Simulation summary

Calculations on Sc2GeSe(001) surface (I4_1/amd) with r²SCAN yield a work function of 4.12 eV.